Simulation summary

| formula | symmetry | theory | elastic constant C44 [GPa] |
|---|---|---|---|
| tetragonal Fe3Pd2 | No. 139 | PET-OMat-S (machine-learned potential) | 14.37 |